Computed values

Task: estimate the a learned potential, harmonic, on a structure that the potential relaxed and DFT didn't result for CuNb7S16 (P2/c).
Answer: wavenumber of the lowest-lying q = 0 optical phonon computed with an ML potential (negative for an unstable mode) 41 cm-1, ω_max(Γ) (MLIP, no LO-TO splitting) 410 cm-1, MLIP-predicted frequency of the softest cell-doubling mode (negative for an unstable mode) 26 cm-1, largest imaginary phonon frequency from a machine-learning potential (given as negative, 0 if none) 0 cm-1, MLIP maximum phonon frequency 410 cm-1 and average vibrational frequency calculated with a machine-learned force field 248 cm-1